DFT results

At the r2SCAN meta-GGA level, H interstitial in 3:1:2 (In:Sn:Zn) amorphous In-Sn-Zn oxide (N = 145 atoms, sample 3, EF − E_CBM = 0, with respect to ½H2) (remark: a learned potential made the glass; not checked against measurements) shows a formation energy E^f[X^q] of the lowest-energy site, q = +1 of -1.47 eV and a minimum E_form over sites (q = -1, non-hydride structures omitted at q = -1) of 1.33 eV.
According to DD-PBE0 on HSE06 geometries, substitutional copper on the gallium site in zinc-blende gallium phosphide (charge 0, spin 1, about C3v symmetry, nucleus: P with 1 Cu at 2.31 Å and 3 Ga at 2.34 to 2.37 Å, 2.31 Å from the atom with the most spin, mean of 3 alike) (remark: sensitive to the k-mesh) has a Voronoi spin population of the atom of 0.226 electrons.
At the r2SCAN meta-GGA level, interstitial F in NiSi2 in Fm-3m (under 1 bar each of HF and H2, if no compound forms) (remark: not checked against measurements) shows a base-10 logarithm of the solid solubility of fluorine at 100 °C in atoms per matrix atom of -37.9, a base-10 logarithm of the solid solubility of fluorine at 400 °C in atoms per matrix atom of -23.0 and a base-10 logarithm of the solid solubility of fluorine at 800 °C in atoms per matrix atom of -16.0.
At the r2SCAN meta-GGA level, iron diffusion by exchange with a vacancy in V2N (divanadium nitride) in P-31m (V-site substitutional–vacancy pair, vacancy also on the V site) (remark: this method missed its lab check) shows a diffusion activation energy at constant vacancy concentration of 2.29 eV.
According to r2SCAN+rVV10, the reaction O-AlMe(OiPr)* + H2O2 → O-Al(OMe)(OiPr)* + H2O (oxidant's insertion; following O-H* + AlMe2(OiPr) → O-AlMe(OiPr)* + CH4; the grafted Al is bonded to one O and one OH of the surface) on hydroxylated α-Al2O3(0001), with 15.3 bridging OH per nm² (1.37 nm² cell) has a new Al-O bond length in the product of 1.72 Å and a new C-O bond length in the product of 1.39 Å.
According to DFT-LDA, nitrogen- and hydrogen-codoped monoclinic ZrO2, space group P21/c, with N on 1.56% and H on 1.56% of anion sites (no applied stress or strain, modeled with a Zr32O62NH cell) (remark: not checked against measurements) has a shortest lattice parameter of the pseudocubic cell of 5.093 Å, an intermediate-length cell edge in the pseudocubic setting of 5.173 Å and a longest cell edge in the pseudocubic setting of 5.251 Å.
According to rev-vdW-DF2//r2SCAN+rVV10, the removal of one surface atom as AlBr3(g) on AlN(0001), with OH on three in four of the top Al atoms and H2O on the rest, after replacing 9.0 OH per nm² by Br (1.00 nm² cell) (remark: not checked against measurements; a rebuilt layer, which a real surface needn't reach; an upper bound; the polar slab has an unscreened field; the starting surface has a lower form) has an E_rem, lowest value among the sites found, any ligands sourced from the surface of 2.71 eV.
At the r2SCAN on r2SCAN+rVV10 geometries level, a freestanding GaN thin film with (0001) orientation and 7 cation layers derived from the wurtzite structure (P63mc) (2×2 cell of 35 Å², terminated by 3 OH⁻ (positive face) and 3 H⁺ (negative face), with 1 Ga replaced by In in the middle layers) (remark: not checked against measurements) shows a solution energy (taking up wurtzite InN and giving off wurtzite GaN) of 0.542 eV per In.